DFT (r2SCAN) gives interstitial C near the interface of nitrided SiO2 on the polar faces of 4H-SiC (0.6 Å into the amorphous SiO2 from interface 2, the C face, (000-1), of 4H-SiC against nitrided SiO2, bonded to 1 C + 3 Si at charge +2, bonded to 1 C + 2 Si at charge -4) (remark: one site in one model; one charge is only metastable; includes a wider rearrangement of the stack; its rebonding leaves an atom further out short of a bond; the defect moves or rebonds away from this site; the same calculation in HSE06 missed its lab check) a transition level above valence band of 4H-SiC (-1/-2) of 3.01 eV.